First-principles data

(010) TiMo₃ surface [Immm, #71], 6.6 Å thick film / DFT-PBEsol / surface energy: 3.0 J/m2
(100) AuSn₅P₄ surface [I4/mmm, #139], 5.9 Å thick film / HSEsol (remark: doubtful: it includes the strain energy of another functional's geometry) / surface energy: 0.8 J/m2
(010) Cu₂SnS₃ surface [Fdd2, #43], 17.1 Å thick film / PBEsol+D3(BJ) (remark: doubtful: it includes the strain energy of another functional's geometry) / surface energy: 0.8 J/m2
(001) PbSeO₄ surface [P2₁/c, #14], 3.5 Å thick film / rev-vdW-DF2 (remark: doubtful: it includes the strain energy of another functional's geometry) / surface energy: 0.4 J/m2
(001) Mn surface [Pm-3n, #223], 11.5 Å thick film / SevenNet-l3i5 (machine-learned potential) / surface energy: 2.6 J/m2
BaCuSF [P4/nmm], (100) surface, 16.1 Å film / hybrid DFT (HSE06) / surface energy: 0.5 J/m2
CoPd2 [Immm], (001) surface, 12.1 Å film / EAM (force field) / surface energy: 1.9 J/m2
(10-10) Mg₂Cu₃P surface [P6₃/mmc, #194], 8.6 Å thick film / HISS (remark: doubtful: it includes the strain energy of another functional's geometry) / surface energy: 1.0 J/m2
(11-20) Sr₂CN₂F₂ surface [P-3m1, #164], 8.0 Å thick film / GAM (remark: doubtful: it includes the strain energy of another functional's geometry) / surface energy: 0.6 J/m2
(110) ScHfCu surface [I4mm, #107], 6.7 Å thick film / BLYP (remark: doubtful: it includes the strain energy of another functional's geometry) / surface energy: 1.2 J/m2
(001) WRh₂ surface [I4₁/amd, #141], 5.7 Å thick film / r2SCAN+SOC / surface energy: 3.5 J/m2
(001) Mg₂Rh surface [Cmcm, #63], 13.4 Å thick film / hybrid DFT (HSE06) (remark: doubtful: it includes the strain energy of another functional's geometry) / surface energy: 0.8 J/m2
(100) RbCaF₃ surface [P4/mbm, #127], 12.5 Å thick film / DFT-PBEsol / surface energy: 0.5 J/m2
(001) layered perovskite Sr₂RuO₄ surface [I4/mmm, #139], 19.0 Å thick film / DFT (r2SCAN) / surface energy: 0.8 J/m2
(10-10) Pb₆Se₅Te surface [P-3m1, #164], 3.8 Å thick film / DFT-PBEsol / surface energy: 0.5 J/m2
(110) ordered Hf₀.₅Zr₀.₅Ga surface [I4₁md, #109], 6.8 Å thick film / DFT (r2SCAN) / surface energy: 1.8 J/m2